First-principles data

The substitutional-interstitial Ta-O pair (Ta on the Mo site) in Mo (molybdenum) [Im-3m] (supercell: 108 sites, separation: 3.76 Å, shared host neighbors: none, Mo neighbors of O: 4) was studied in r2SCAN meta-GGA, where its change in relaxation volume upon pair formation equals 0.3 Å³, its maximum host-atom displacement equals 0.34 Å, its partial charge on tantalum from Bader analysis equals 0.61 e, its minimum Ta-Mo distance equals 2.75 Å, its off-center displacement of Ta equals 0.01 Å and its partial charge on oxygen from Bader analysis equals -1.26 e.

Within r2SCAN meta-GGA, the substitutional-interstitial Cu-H pair (Cu on the Ru site) in Ru (ruthenium) [P6_3/mmc] (96-site supercell, pair separation 3.56 Å, 2 common host neighbors, H coordinated by 6 Ru) is found to have a change in relaxation volume upon pair formation of -0.1 Å³, a maximum host-atom displacement of 0.04 Å, a partial charge on copper from Bader analysis of 0.06 e, a minimum Cu-Ru distance of 2.65 Å, an off-center displacement of Cu of 0.00 Å and a partial charge on hydrogen from Bader analysis of -0.20 e.